crystal  theory  remark  highest-frequency Γ mode without LO–TO splitting [cm-1]
zinc silicate-III  HSE06  without LO-TO splitting  1036